First-principles data

Ag3SbSe2S2 (C2), mobile electrons
functional: r²SCAN+SOC
remark: The undoped crystal's own electrons and holes change the coefficient by 10 μV/K or more up to 10¹⁸ per cm³ at 900 K, and the second set's often at heavier doping and lower temperature too. Those values hang on the gap, and on giving electrons and holes the same relaxation time. r2SCAN usually makes a gap too narrow. HSE06 gives these bands a gap of 1.07 eV
Seebeck coefficient at 600 K (doping 1e+18 per cm³): -376 μV/K
Seebeck coefficient at 600 K (doping 1e+19 per cm³): -196 μV/K
Seebeck coefficient at 600 K (doping 1e+20 per cm³): -75 μV/K